Simulation summary

At the HSE06 hybrid DFT level, the (010) surface of Ba4Sr3Ca2 [C2/m] (6.7 Å film) shows a density of states within about 0.2 eV of the Fermi level of 1.099 states/eV per atom.
According to BEEF-vdW, a Rh5Cu(010) slab [C2/m, No. 12] (3.8 Å slab) has a density of states within about 0.2 eV of the Fermi level of 2.075 states/eV per atom.
At the HSE06 hybrid DFT level, a BaMgAgGe2(100) slab [I-4m2, No. 119] (9.0 Å slab) shows a density of states within about 0.2 eV of the Fermi level of 0.352 states/eV per atom.
According to r2SCAN meta-GGA, the (110) surface of bcc Fe [Im-3m] (11.8 Å film) has a density of states within about 0.2 eV of the Fermi level of 0.926 states/eV per atom, a spin polarisation near the Fermi level of -71.28 %, a largest spin moment on one atom of 2.951 μB and an orbital moment of the most magnetic element of 0.039 μB.
At the WC level, a SrRhSn(100) slab [P4/nmm, No. 129] (9.0 Å slab) shows a density of states within about 0.2 eV of the Fermi level of 0.558 states/eV per atom.
According to GGA-PBEsol, a Fe5Ga(100) slab [Cmmm, No. 65] (3.9 Å slab) has a density of states within about 0.2 eV of the Fermi level of 1.010 states/eV per atom, a spin polarisation near the Fermi level of -32.92 % and a largest spin moment on one atom of 2.538 μB.
According to HISS, a PdCu5Zn6(010) slab [Cmmm, No. 65] (17.2 Å slab) has a density of states within about 0.2 eV of the Fermi level of 0.245 states/eV per atom.
According to GGA-PBEsol, a ScPt3Al2(10-10) slab [P6_3/mmc, No. 194] (3.7 Å slab) has a density of states within about 0.2 eV of the Fermi level of 0.584 states/eV per atom.
According to DFT-LDA, ReB2-type RuB2 [P63/mmc] has a density of states within about 0.2 eV of the Fermi level of 0.384 states/eV per atom.
At the GGA-PBEsol level, an AgAl3(100) slab [P4/nmm, No. 129] (5.7 Å slab) shows a density of states within about 0.2 eV of the Fermi level of 0.352 states/eV per atom.
At the WC level, CuAl2-type Ta2Ni [I4/mcm] shows a density of states within about 0.2 eV of the Fermi level of 0.987 states/eV per atom.
According to r2SCAN meta-GGA, the (110) surface of Ir3Se2Te4 [C2/m] (3.9 Å film) has a density of states within about 0.2 eV of the Fermi level of 0.642 states/eV per atom.
At the HSE03 level, the (100) surface of Nb3Ge2 [P4/mbm] (10.2 Å film) shows a density of states within about 0.2 eV of the Fermi level of 0.485 states/eV per atom.
According to GGA-PBEsol, a HoRh2B2C(100) slab [I4/mmm, No. 139] (3.7 Å slab) (remark: not the ground state; doubtful) has a density of states within about 0.2 eV of the Fermi level of 1.008 states/eV per atom.
At the GGA-PBEsol level, a NbGeAs(100) slab [P4/nmm, No. 129] (8.9 Å slab) shows a density of states within about 0.2 eV of the Fermi level of 0.543 states/eV per atom.
At the rMS-RPBEl level, LaY2In [I-4m2, No. 119] shows a density of states within about 0.2 eV of the Fermi level of 1.243 states/eV per atom and a mean Fermi velocity of 2.534 10⁵ m/s.